MoNiP<sub>2</sub>Sr (I-4m2, no. 119), neutral vacancy on the Sr sublattice, simulation box of 25 atoms
functional: r²SCAN
average nearest-neighbor outward relaxation at the defect site: 0.010 Å
largest host-atom relaxation distance: 0.190 Å